DFT results

Ga2O3 in the amorphous state, Ga atom (bonded to 5 O at 1.82 to 1.99 Å), defect-free, quenched sample 5 by r2SCAN with semicore states (remark: such values missed their lab check; a learned potential made the glass) => quadrupole coupling C_Q of ⁷¹Ga 6.7 MHz
Si2N2O in Cmc21, Cr on Si's site, charge +1, spin 1/2, about C1 symmetry, nucleus: Si with 1 O at 1.61 Å and 3 N at 1.71 to 1.75 Å, 3.12 Å from the atom with the most spin by r2SCAN on HSE06 geometries => net spin on the atom (in its Voronoi cell) 0.008 electrons
amorphous Ga-Zn oxide (Ga:Zn = 1:5), Zn atom (neighbours O at 1.89, 1.92, 1.97 and 2.03 Å; nearest metal Zn at 2.81 Å), defect-free, quenched sample 3 by LAK ΔSCF on r2SCAN geometries (remark: not checked against measurements; a learned potential made the glass) => core-level Zn 2p binding-energy shift (relative to its element's mean in the defect-free film) -0.70 eV
antiparallel bilayer of CdI2-type ZnBr2 on PtSe2 in AbC CbA stacking, sites lettered from the bottom, anions in capitals, strained to a common lattice by HSE06-D3(BJ) on r2SCAN+rVV10 geometries (remark: not checked against measurements) => electrostatic potential step (vacuum above minus below) 70.2 mV
Co(CO)3(NO) adsorbed on the CO-precovered Si-terminated CoSi2(111) surface (3.6 CO/nm²), 1.12 nm² cell by rev-vdW-DF2 => shortest bond from adsorbate Co to surface Si 2.65 Å, shortest bond from adsorbate Co to surface Co 2.79 Å, shortest bond from adsorbate N to surface Si 1.83 Å, longest C-O bond length within the adsorbate 1.15 Å, Co-N bond length within the adsorbate 1.96 Å
Al(CH3)F2 adsorbed on Al/Ru-terminated RuAl(110) by rev-vdW-DF2 (remark: this method missed its lab check) => adsorption energy (negative if bound) -1.70 eV, formation energy (against Al(s), CH4(g), HF(g) and H2(g)) -3.75 eV
NiSi2 in Fm-3m, cubic, fluorite-type structure, in tension along [111], other stresses relaxed by r²SCAN => stiffness of the softest long-wavelength acoustic wave (at 17.5% tensile strain) 18.3 GPa, stiffness of the softest long-wavelength acoustic wave (at 25% tensile strain) 15.6 GPa
gas-phase dissociation TiH(iPr)3 → TiH(iPr)2 + iPr by PBE0-D3(BJ)//ωB97X-D3(BJ) (remark: not checked against measurements) => bond dissociation energy at 0 K 2.17 eV
amorphous In-Ga-Zn oxide (In:Ga:Zn = 5:1:3), O atom (bonded to 4 In; 2.89 Å from the defect) at an O vacancy (charge 0; the missing O was bonded to 2 In and 2 Zn; nearest metals Zn at 1.6 Å, Zn at 1.7 Å, In at 2.0 Å, In at 2.3 Å and Ga at 3.3 Å) by HSE06 on r2SCAN geometries (remark: such values missed their lab check; a learned potential made the glass; the structure isn't a minimum in HSE06) => quadrupole coupling C_Q of ¹⁷O 3.17 MHz
gaseous TaH4I by ωB97X-D3(BJ) => dipole moment 1.76 D
N2O coadsorbed with acac on Ru(0001) (acac preadsorbed at 2.5 nm⁻²), 1.59 nm² cell, acac: acetylacetonate by rev-vdW-DF2 (remark: this method missed its lab check on clean surfaces) => adsorption energy (negative if bound) -1.36 eV
amorphous Al2O3 with an areal fluorine density of 7.2 atoms/nm², etch step HBr(g) → Br (on 1 Al) + H (on 1 O), with the surface's O-Al and O-Al parted (HBr splitting its H-Br bond, starting over Al and O), 1.11 nm² cell by HSE06-D3(BJ)//r2SCAN+rVV10 (remark: a surface atom is also pulled from its site; one patch of a glass that a learned potential made; the surface is metastable, as it has a lower form) => calculated gap of the thin slab with its surface states (with the products adsorbed) 4.82 eV
hydroxylated ZnO(0001) (wurtzite) with 5.6 μ-OH per nm², reaction O-H* + SiCl4 → O-SiCl3* + HCl (first ligand exchange), 1.08 nm² cell by r2SCAN+rVV10 (remark: not checked against measurements; the polar slab has an unscreened field) => adsorption energy before reaction (negative if bound) -1.85 eV, reaction energy (from the separated reactants to the separated products, at the best site found) -1.28 eV
bare TiN(100), surface Ti atom (bonded to 5 N, and to N of the adsorbate; level with the adsorbate-free surface's top heavy atom; one of 3 alike) beside intact adsorbed Hf(NEtMe)4, coverage 0.56 per nm² by r2SCAN ΔSCF on r2SCAN+rVV10 geometries (remark: its lab check passed, but had no case like this) => core-level Ti 2p3/2 binding-energy shift (relative to the substrate's own line) 0.17 eV, initial-state part of the Ti 2p3/2 shift (relative to the substrate's own line) 0.25 eV, final-state (screening) part of the Ti 2p3/2 shift (relative to the substrate's own line) -0.08 eV
amorphous multicomponent oxide with In, Ga and Zn cations in a mole ratio of 1:3:6, O atom (bonded to 1 Ga and 3 Zn; 3.96 Å from the defect) at an O vacancy (charge +2; the missing O was bonded to 1 In, 1 Ga and 2 Zn; nearest metals Ga at 2.2 Å, Zn at 2.2 Å, Zn at 2.3 Å, In at 2.5 Å and Zn at 2.9 Å) by LAK on r2SCAN geometries (remark: such values missed their lab check; a learned potential made the glass) => quadrupole coupling C_Q of ¹⁷O 3.06 MHz
reaction Zr(CH3O)(MeCp)2(CH3)* + H* → Zr(MeCp)2(CH3)* + CH3OH* on Si-terminated ZrSi2(021) (axes c < a < b) by harmonic transition-state theory on rev-vdW-DF2 (remark: this method missed its lab check on barriers; only an estimate, as no saddle converged) => log10 of the forward rate constant in s⁻¹ (200 °C, per site at unit coverages) -10.2, log10 of the forward rate constant in s⁻¹ (300 °C, per site at unit coverages) -6.2, log10 of the forward rate constant in s⁻¹ (400 °C, per site at unit coverages) -3.4, log10 of the backward rate constant in s⁻¹ (300 °C, per site at unit coverages) 2.9